PBE gives Pt2Mo-type MoNi2 [No. 71] ((001) plane strained biaxially by +2%) a density of states N(E) averaged over approximately E_F ± 0.2 eV of 0.755 states/eV per atom, a Fermi-surface average of v_F of 3.802 10⁵ m/s, a ΔE vs. the undeformed cell of 12.53 meV per atom and an average in-plane stress (σ_xx + σ_yy)/2 (tensile > 0) of 8.307 GPa.
LDA predicts that TiTaNbC3 [P3m1] has a mean atomic volume of 10 Å^3/atom.